Within DFT (PBEsol), diffusion of the pair of substitutional W and a vacancy on Ti sites along the (011) twin boundary in C54 TiSi2 (with a the shortest axis and c the longest) (remark: not checked against measurements) is found to have a barrier height for diffusive migration along [100] of 4.67 eV, a barrier height for diffusive migration along [01-1] of 4.44 eV, an excess migration barrier over bulk for the easiest direction of -1.06 eV and a migration barrier in the easiest direction minus the bulk's, plus the segregation energy of -1.34 eV.